Simulation summary

According to GGA-PBEsol, PdPt₂Co₃O₆ [C2/m] (-2.4% (001) biaxial strain) has an a of 4.749 Å, a unit-cell edge length b of 8.226 Å, a unit cell dimension c of 6.185 Å, a ρ of 10.94 g cm⁻³, an average nearest-neighbor distance of 1.899 Å and a smallest first-neighbour distance of platinum of 1.989 Å.

At the GGA-PBEsol level, HfTiC [R3m] (+1.5% (10-10) biaxial strain) shows an a of 3.164 Å, a unit cell dimension c of 15.12 Å, a ρ of 8.955 g cm⁻³, an average nearest-neighbor distance of 2.153 Å, a smallest first-neighbour distance of carbon of 2.103 Å and a longest C–neighbour distance in the first coordination sphere of 2.273 Å.